Sr₂BiAsO₆ [No. 87]
functional: MACE-MPA-0+D3(BJ) (machine-learned potential)
min. optical phonon freq. at Γ (imag. as negative): -78.54 1/cm

W₄S₅Se₃ [No. 6], Pm ordering, 54% unlike pairs
functional: r2SCAN0
calculated Eg^dir: 2.647 eV

Li₂TiWO₆ [No. 83], same cell size and shape as Li₂SnWO₆
functional: GGA-PBEsol
remark: doubtful
hole effective mass (harmonic mean over directions): 1.803 m_e

h-BN [No. 194], -1% [112̄0] uniaxial strain
functional: rev-vdW-DF2
lattice parameter along the a axis: 2.511 angstrom
lattice constant c: 6.563 angstrom
crystal density: 2.315 g/cm³
mean nearest-neighbour (NN) spacing: 1.443 angstrom
minimum first-shell distance around B: 1.443 angstrom
distance from B to its farthest first-shell neighbor: 1.450 angstrom
experimental value: unstrained BN (hexagonal (h-BN), P63/mmc): a = 2.5, c = 6.66 Å, density = 2.18 g/cm³

Al₄TeSeS₂ [No. 156]
functional: PBE+D3(BJ)
volume: 24.3 Å^3/atom

CrCoNi₂B₄ [No. 6], biaxially strained by -1.5% in the (001) plane
functional: GGA-PBE
distance from Cr to its farthest first-shell neighbor: 2.154 angstrom
relative change in the (001) interplanar spacing: 1.881 %

SnSi₃C₂Ge₂ [No. 25], +1.5% [010] uniaxial strain
functional: GGA-PBEsol
near-Fermi-level density of states (DOS, window half-width ≈ 0.2 eV): 0.221 states/eV per atom
strain energy: 1.598 meV atom⁻¹
axial stress under uniaxial loading (tensile positive): 2.073 GPa

InAl₅N₂As₄ [No. 25]
functional: GGA-PBEsol
heat of formation: -0.39 eV/atom

AgFeAsCl [No. 160]
functional: GGA-PBEsol
remark: not the ground state
heat of formation: -0.07 eV/atom

BaSrTi₂O₆ [No. 38]
functional: GGA-PBE
lattice parameter along the a axis: 7.918 angstrom
lattice constant b: 5.692 angstrom
lattice constant c: 5.727 angstrom
crystal density: 5.362 g/cm³
mean nearest-neighbour (NN) spacing: 2.062 angstrom
minimum first-shell distance around Sr: 2.663 angstrom

Cu₂ClBr [No. 156]
functional: optB88-vdW
remark: without LO-TO splitting
highest optical phonon frequency at Γ: 229 1/cm

ZrTi3NbN5 [I4mm], +2.4% biaxial strain in the (001) plane
functional: rev-vdW-DF2
volume: 10.8 Å^3/atom